Calculated properties

formula  space group  theory  energy of formation [eV per atom]
tetragonal ZnLa2Ca  P4/mmm, tetragonal  WC  -0.1